crystal; space group; method; result
Ni2SbSe3; R-3m, No. 166; r2SCAN+rVV10; "unscreened plasma frequency 4.07 eV; vF,rms 5.28 ×10⁵ m/s; resistivity–mean free path product (ρλ) 16.8 ×10⁻¹⁶ Ω m²; plasma frequency along the direction where it is lowest 3.26 eV; highest plasma frequency ωp in any direction 4.42 eV; resistivity–mean free path product along the best axis 14.4 ×10⁻¹⁶ Ω m²"
Na3Sc2SbTe6; C2/m; r2SCAN+rVV10; "mean Bader charge on sodium atoms 0.85 e; mean Bader charge on scandium atoms 1.72 e; mean Bader charge on antimony atoms 0.76 e; mean Bader charge on tellurium atoms -1.12 e"